Calculated properties

| Crystal | Space group | Case | Theory | Remark | Result |
|---|---|---|---|---|---|
| short-circuited HfN(111)/wz-Zn0.67Mg0.33O(0001)/HfN(111) heterostructure with each electrode terminated by its Hf plane | - | 8 cation planes across the film, ordered cation sublattice with zigzag chains of the minority species, film's in-plane lattice imposed on NaCl-type HfN, no domain walls | PBEsol on r2SCAN+rVV10 geometries | the same calculation in HSE06 missed its lab check; an interface reacted; carriers spilled into the film in r2SCAN+rVV10, so barriers and fields reflect a pinned band edge, not the interface | conduction-band offset from the electrode Fermi level (P away from the interface) -0.30 eV; electron SBH at the interface on the head side of the polarization vector -1.01 eV; hole barrier Φh at the interface with negative bound polarization charge 1.93 eV; p-type Schottky barrier with polarisation pointing towards the interface 2.65 eV |
| bare rutile SnO2(110) | - | ordered monolayer of the carboxylic acid C12H24O2 (R-COOH → RCOO* + H*, R = undecyl, H* on a surface anion), 3.11 molecules per nm², 2 per cell | optB88-vdW on rev-vdW-DF2 geometries | not checked against measurements; sensitive to the slab's thickness | reaction energy per molecule relative to the uncoated surface and gas-phase molecules (negative = favorable) -3.57 eV |
| Al8SbAs7 | F-43m | interstitial F, an ordered alloy | r2SCAN with HSE06 band edges | a lower state may be missing | E(1+/1-) - E_VBM 0.22 eV; E_CBM - E(1+/1-) 1.43 eV |
| adsorbate-free Re(0001) surface | - | ordered monolayer of the carboxylic acid C7H6O2 (R-COOH → RCOO* + ½ H2, R = phenyl) | optB88-vdW on rev-vdW-DF2 geometries | this kind of calculation missed its lab check; at one density or more, a ring has leant over, and binds through its carbons | packing density with the lowest energy per molecule among 3.81, 4.36 and 5.08 5.08 molecules/nm² |
| β-Ga2O3 | - | Ge_Ga-O_i associate, charge 0, spin 1/2, on the Ga site with 4 O at a mean 1.84 Å, about C1 symmetry, nucleus: Ga with 6 O at 1.93 to 2.07 Å, 2.89 Å from the atom with the most spin | r2SCAN on HSE06 geometries | this charge is never the stable one; the isotropic part lacks core polarization; in a test radical the isotropic part was over 25% off the all-electron value | gallium-69 contact hyperfine constant -25.1 MHz; b(⁶⁹Ga) (axial hf term, A∥ = a + 2b) -0.68 MHz |
| *CH3OH → *CH3O + *H on CH3*-precovered Ru(0001), 5.9 CH3* nm⁻² | - | supercell area of 1.02 nm² | RPBE//rev-vdW-DF2 | the reactant is unbound in this method, so this means little | Ea from the adsorbed reactant 0.55 eV |
| amorphous InGaO_x (In/Ga = 1/1) | - | In atom (with a share of the trapped electrons; neighbours O at 2.12, 2.16, 2.19, 2.34 and 2.38 Å; nearest metal In at 2.77 Å; 2.69 Å from the defect) at interstitial H (charge -1; as a hydroxyl; nearest metals Ga at 2.5 Å, In at 2.5 Å, In at 2.7 Å, In at 2.7 Å and In at 2.8 Å) | r2SCAN | not checked against measurements; a learned potential made the glass; it may ionize in a larger cell; metals trap two of the electrons, and in HSE06 such forms are almost never as stable as charge +1; includes a lasting rearrangement of the glass; without the cell's charged background, about 0.2 eV higher per unit of positive charge; with the core hole its sign may differ | ΔEB(In 1s, initial state) with respect to the pristine-film In average 0.41 eV; In 1s binding energy shift without final-state effects, relative to the same atom in the absence of the defect 0.39 eV |
| thermal ALD cycle NiCl2 → purge → SiH2I2 → purge for NiSi2 on the Si-terminated (111) surface of NiSi2 | - | doses: 10 Pa for 2 s then 100 Pa for 10 s, with 5 s purges | a mean-field microkinetic model on r2SCAN+rVV10//rev-vdW-DF2 (worse than guessing on published processes) | this model missed its lab check; growth may be false or begin too cold, as the functionals may put it too far downhill; growth from the precursor alone may be false; some by-products' volatility is assumed; saturation is unsure, as dense layers rebuild the surface; no growth of NiSi2; not yet steady | net Ni atom uptake per ALD cycle at 100 °C 0.028 atoms/nm²; net Si atom uptake per ALD cycle at 100 °C 0.00 atoms/nm²; net Ni atom uptake per ALD cycle at 200 °C 0.0081 atoms/nm²; net Si atom uptake per ALD cycle at 200 °C 0.00 atoms/nm² |
| low quartz (SiO2) | - | C_O-F_O associate, overall spin moment 1 μB when the defect charge is +2, 0 μB when it is +1, metastable arrangement when it is +1 | DD-r2SCAN | one charge is never the lowest (negative U); a lower electronic state was found; the pair isn't bound at some charges; one vibration describes it poorly; such values missed their lab check | Huang–Rhys factor on the q = +2 potential energy surface, starting from the q = +1 structure 45; effective phonon frequency ħΩ for charge state +2 in the +2/+1 configuration coordinate diagram 47 meV; Huang–Rhys factor on the q = +1 potential energy surface, starting from the q = +2 structure 63; effective phonon frequency ħΩ for charge state +1 in the +2/+1 configuration coordinate diagram 37 meV; FWHM at 0 K of the luminescence from electron capture by a centre of charge +2 0.57 eV; emission linewidth at 0 K for hole capture by the +1 charge state 0.49 eV |
| perovskite-type BaTiO3 co-doped on the Ti sublattice with 1 Sc and 1 Nb per 8 formula units | - | lowest-energy config. found, zero-stress cell, s.g. Cm, pc axes a ≤ b ≤ c, monodomain, const. strain, 0 K | PBEsol | the same calculation in r2SCAN+rVV10 missed its lab check; the cell is polar, so this may be a frozen ferroelectric's response | average static permittivity ⟨εs⟩ 65.6; static dielectric constant along a 81.4; b-axis static dielectric constant 81.4; εc(0) 34.0 |
| β-Si3N4(0001) with 6.0 NH2 and 6.0 NH per nm² | - | N atom (in Cl2H3N2Si; bonded to 2 H and N; accepting an H bond from N, donating an H bond to N) of the adsorbed product of the step N-SiCl3* + N2H4 → N-SiCl2(NHNH2)* + HCl (earlier: SiCl4 binds at N-H and loses Cl as HCl), coverage 0.67 per nm² | r2SCAN ΔSCF on r2SCAN+rVV10 geometries | its lab check passed, but had no case like this; the product may have lower forms | binding energy Eb of the nitrogen 1s level with respect to the vacuum level of the surface without adsorbates (calibrated to one measured line) 404.49 eV; ΔBE(N 1s) vs. the substrate peak 4.07 eV; ΔBE_initial(N 1s) vs. substrate peak 2.61 eV; screening component of the substrate-referenced nitrogen 1s binding-energy shift 1.46 eV |
| a-InGaZnO (In:Ga:Zn = 2:1:2) | - | Zn atom (bonded to 5 O; 2.83 Å from the defect) at interstitial H (charge -1; as a hydroxyl; nearest metals In at 2.6 Å, In at 2.6 Å, Zn at 2.8 Å, In at 2.9 Å and Zn at 3.1 Å) | LAK on r2SCAN geometries | such values missed their lab check; a learned potential made the glass; it may ionize in a larger cell; metals trap two of the electrons, and in HSE06 such forms are almost never as stable as charge +1 | nuclear quadrupole coupling constant C_Q of ⁶⁷Zn 13.9 MHz |
| adsorbate-free InP(110) | - | etch step *PH2 + *PH → *P + PH3(g) (PH3 forming from PH2 and a neighbouring PH; once the site has reacted with 3 HCl), 1.47 nm² supercell | RPBE//r2SCAN+rVV10 | not checked against measurements; a better way to the gas may need less; the reference surface relaxed to a lower form | ΔE_des of the gaseous product 0.53 eV |
| amorphous GaZnO_x (Ga/Zn = 1/1) | - | H atom (neighbours Zn at 1.69 Å (which has 4 O), Zn at 1.71 Å (3 O); nearest O at 2.50 and 2.57 Å) at interstitial H (charge -1; as H on metal; nearest metals Zn at 1.7 Å, Zn at 1.7 Å, Zn at 2.8 Å, Zn at 3.1 Å and Ga at 3.2 Å) | LAK on r2SCAN geometries | such values missed their lab check, which had only other elements; a learned potential made the glass; usually not the lowest form at this charge | ²H quadrupole coupling constant C_Q 0.043 MHz; EFG asymmetry parameter η 0.83 |
| clean Ge(001)-(2×1) | - | reaction B(CH3)3(g) → B(CH3)2* + CH3* (dissociative adsorption; the two halves go to the two atoms of one dimer) at whichever two nearby dimer atoms give the lowest path (bare Ge and bare Ge), 2.56 nm² supercell | r2SCAN+rVV10 | - | ZPE correction to the activation barrier, relative to the adsorbed state 0.00 eV; ZPE correction to the apparent activation barrier, measured from the separated reactants 0.03 eV; ZPE(adsorbed state before reaction) − ZPE(separated reactants) 0.04 eV; zero-point energy correction to the reaction energy from the separated reactants to the product 0.03 eV |
| 4H-SiC | P63mc | Sc on Si's site next to Sc on Si's site, on the quasi-cubic site of Si and the quasi-cubic site of Si, net spin 0 μB at charge 0 and 1 μB at charge -1, in a metastable form at charge -1 | DD-r2SCAN | the spin is unsure; may be a broken-symmetry spin state; such values missed their lab check | FWHM at 0 K of the luminescence from electron capture by a centre of charge 0 0.41 eV |